Simulation summary

ωB97X-D3(BJ) gives the abstraction IrH(PF3)4(g) + CH3(g) → Ir(PF3)4(g) + CH4(g) a partial atomic charge (Hirshfeld) on Ir in product 1 of -0.24 e, a r(C–H) for the bond formed in the second product of 1.10 angstrom, a Mayer bond order of the second product's new carbon–hydrogen bond of 1.00 and a Hirshfeld charge of the carbon atom in the second product of -0.17 e.